Computed values

We ran r²SCAN (on a learned potential's structures, which DFT didn't relax again where its forces were small, with any size correction from that potential's own relaxations) on rock-salt CaS (ion: Ca, by: vacancy, directions: 3) and found that its calcium vacancy migration energy for three-dimensional diffusion is 1.86 eV.

We ran r²SCAN (on a learned potential's structures, which DFT didn't relax again where its forces were small, with any size correction from that potential's own relaxations) on CaY₂O₄ in No. 227 (ion: Ca, by: vacancy, directions: 3) and found that its calcium vacancy migration energy for three-dimensional diffusion is 0.37 eV.

When Ca₂PBr in No. 141 (ion: Ca, by: vacancy, directions: 3) is calculated with r²SCAN (on a learned potential's structures, which DFT didn't relax again where its forces were small, with any size correction from that potential's own relaxations), the calcium vacancy migration energy for three-dimensional diffusion is 1.67 eV.